{"compound": "amorphous 38.6Al2O3·18.9Y2O3·28.3HfO2·14.2ZrO2", "method": "r²SCAN", "remark": "a learned potential made the glass", "dielectric constant κ (static)": 14.506}
{"compound": "a-Al40O60 (at.%)", "system": "oxygen-site carbon", "method": "HSE", "remark": "this method missed its lab check; a learned potential made the glass", "site-to-site standard deviation of the vertical transition level (+2 → +1) relative to the valence band maximum [eV]": 0.23, "site-to-site standard deviation of the vertical transition level (+1 → +2) relative to the valence band maximum [eV]": 0.33, "site-to-site standard deviation of the vertical transition level (-1 → 0) relative to the valence band maximum [eV]": 0.32, "site-to-site standard deviation of the vertical transition level (-2 → -1) relative to the valence band maximum [eV]": 0.83}